{"formula": "a-SiO2 (4.1 OH/nm²)", "case": "reaction Ru(tmm)(CO)3 → Ru(tmm)(CO)2* + CO (Ru(tmm)(CO)3 = tricarbonyl(trimethylenemethane)ruthenium) at a full inhibitor layer of 2,2,6,6-tetramethyl-3,5-heptanedione (enol) (bound by Hthd + OH* → C11H19O2* + H2O; 1.4 per nm²), 1.45 nm² cell", "xc": "rev-vdW-DF2//r2SCAN+rVV10", "remark": "not checked against measurements; an unconfirmed saddle; one patch of a glass that a learned potential made; the reference layer relaxed to a lower form; the slab has a lower form", "apparent activation energy relative to the separated reactants [eV]": 1.91, "surface reaction barrier starting from the adsorbed state [eV]": 2.41, "ΔE_TS, inhibited minus uninhibited surface, each at its best site [eV]": 0.82}